First-principles data

MgCdCu3Si (P6_3mc); PBEsol; energy of mixing ΔE_mix (reference states: Mg2Cu3Si and Cd2Cu3Si, both in space group P63/mmc): -16.44 meV/atom
SrLa3Rh8 (R3m); r2SCAN+SOC; D(E) averaged from about 0.4 eV below to about 0.4 eV above E_F: 0.761 states/eV per atom
In3Ga2Al3P8 (Pm), neutral P interstitial, 32-atom cell; HSE06 (remark: doubtful); calculated width of the largest electronic gap close to E_F: 0.441 eV; total spin magnetic moment of the cell: 1 Bohr magnetons; maximum site-projected spin moment: 0.195 Bohr magnetons
(1 0 0)-oriented CaFeCoC2 surface (I-4m2), 6.8 Å film; HSE06; calculated direct band gap: 0.281 eV
(1 1 0)-oriented UCo surface (I2_13), 8.8 Å film; SOGGA; WF: 3.42 eV
SrTi4O8 (R-3m), hafnium substitutional on titanium (site 1 of 2), 1 in 8; TM; D(E) averaged from about 0.4 eV below to about 0.4 eV above E_F: 0.613 states/eV per atom
Fe2CoPd9 (P4/mmm), zinc substitutional on cobalt, 1 in 4; vdW-DF2; D(E) averaged from about 0.4 eV below to about 0.4 eV above E_F: 1.090 states/eV per atom; spin polarization near the Fermi level: -48.36 %; total spin magnetic moment of the cell: 41.37 Bohr magnetons; maximum site-projected spin moment: 3.117 Bohr magnetons
(10-10)-oriented FrSnAs surface (P6_3mc), 3.7 Å film; r2SCAN; electron affinity χ: 3.01 eV
V3PO7, (11-20) thin film, about 8 Å thick (on the ordered crystal's own axes); HISS (remark: doubtful: the k-points may have missed a band edge, or a crossing of bands); electron affinity χ: 2.96 eV
NiCu2Al2 (Cm), (010) surface, 3.5 Å film; EAM (force field); γ_surf: 1.47 J m-2
(1 0 0)-oriented Ag4ZnIn2 surface (C2/m), 11.6 Å film; HSE06 (remark: doubtful: it includes the strain energy of another functional's geometry); γ_surf: 0.70 J m-2
Ba2CaSeO6 (Fm-3m), (110) surface, 5.8 Å film; SevenNet-l3i5 (machine-learned potential); γ_surf: 1.03 J m-2
Ta3Mo8 (C2/m); rev-vdW-DF2; D(E) averaged from about 0.4 eV below to about 0.4 eV above E_F: 0.505 states/eV per atom
Ba3Sr2Pd (Immm), indium substitutional on palladium, 25% In; r2SCAN; D(E) averaged from about 0.4 eV below to about 0.4 eV above E_F: 1.130 states/eV per atom
In8SeS3 (Cm); PET-MAD-S 1.6 (machine-learned potential); highest zone-center phonon frequency of the computed cell: 198.8 cm^-1; energy of mixing ΔE_mix (reference states: In2Se and In2S, both in space group Cmcm): 2.980 meV/atom
Ni3Ge, (100) thin film, about 9 Å thick; HISS; WF: 4.79 eV
(1 0 0)-oriented ordered Cd0.8Hg0.2S0.2Se0.8 surface (Imm2), 6.4 Å film; r2SCAN; γ_surf: 0.37 J m-2
TaPdZn2 (P4/mmm); WC; D(E) averaged from about 0.2 eV below to about 0.2 eV above E_F: 0.426 states/eV per atom; average electron speed at the Fermi level: 5.511 10⁵ m/s
BiAt (C2/m), tellurium substitutional on bismuth (5-fold site), 1 in 12; LDA (remark: doubtful: it includes the strain energy of another functional's geometry); ΔE_sub: 0.90 eV
Sr2MgAu, (110) thin film, about 8 Å thick (on the ordered crystal's own axes), with Cu for the outermost Au; LDA (remark: doubtful); D(E) averaged from about 0.2 eV below to about 0.2 eV above E_F: 0.875 states/eV per atom
BaWN3 (P1), neutral nitrogen-site vacancy (site 4 of 6), 30-atom cell, from the pure elements; MACE-MPA-0+D3(BJ) (machine-learned potential); E_form: 2.27 eV
Sr2ZrPbO6 (R3); HSE06; atomic volume: 14.2 Å^3/atom
BiCrS3 (P-1), lead substitutional on bismuth, 1 in 6; HSE06; calculated width of the largest electronic gap close to E_F: 0.643 eV; calculated energy gap between occupied and unoccupied states: 0.000 eV; total spin magnetic moment of the cell: 17 Bohr magnetons; maximum site-projected spin moment: 3.103 Bohr magnetons
CrPd5Te (P4/mmm), neutral palladium antisite on the tellurium site, 28-atom cell, from the pure elements; r2SCAN (remark: not the ground state); E_form: 1.60 eV
rhombohedral BaBiO3 (R-3); r2SCAN; ΔH_f: -2.03 eV/atom
(1 0 1)-oriented TiAu2 surface (I4/mmm), 12.7 Å film; r2SCAN+D3(BJ)-ATM; D(E) averaged from about 0.2 eV below to about 0.2 eV above E_F: 0.580 states/eV per atom; spin polarization near the Fermi level: 19.73 %; maximum site-projected spin moment: 0.658 Bohr magnetons
LuCd, (110) thin film, about 13 Å thick, with Hg for the outermost Cd; MS1; WF: 3.75 eV
ordered In0.4Ga0.6As0.8Sb0.2 (I-4m2); HISS+SOC; calculated width of the largest electronic gap close to E_F: 0.529 eV; calculated energy gap between occupied and unoccupied states: 0.529 eV
TiFe2Rh, (110) thin film, about 8 Å thick, with Mn for the outermost Fe; PBEsol (remark: doubtful); WF: 4.60 eV
Fe4Pd5 (I4/mmm), chromium substitutional on iron, 1 in 12; r2SCAN (remark: doubtful: the result may have an error that comes from the set-up or the analysis); ΔE_sub: 0.22 eV
OsO2Cl2 (I4/mmm), nanosheet, 1 layer; r2SCAN+D3(BJ); mean nearest-neighbour distance: 2.035 Å; thickness t measured between outermost atomic centres: 4.626 Å; a: 3.698 Å
ordered Sc0.375In0.125Al0.5N (Pm), oxygen substitutional on nitrogen (site 3 of 8), 12.5% O; r2SCAN; a: 7.878 Å; unit cell dimension b: 3.261 Å; cell length c: 7.865 Å; ⟨d_NN⟩ (dopant site, 4-fold coordination): 2.096 Å; volume change per atom: 1.112 %